crystal & symmetry & functional & remark & energy of mixing from Y2Sc3In3N8 and Y2Sc3Al3N8 in the Pmm2 structure [meV/atom] \\
\hline
Y2Sc3AlIn2N8 & No. 25 & PET-OMat-S (machine-learned potential) & doubtful: the cell and its end members may not have kept one structure & 5.013 \\